- Si2BAs [I-42d]: r2SCAN mass per unit volume 3.63 g/cm³, decomposition energy ΔE_d (compound minus competing phases) 20 meV per atom, cohesive energy 4.69 eV/atom
- Sc3AlN2 [Cmcm]: r2SCAN (remark: the magnetic order is undecided) maximum local magnetic moment 0.09 μ_B, μ_0M 0.06 T, absolute value of the spin polarization at E_F 17 %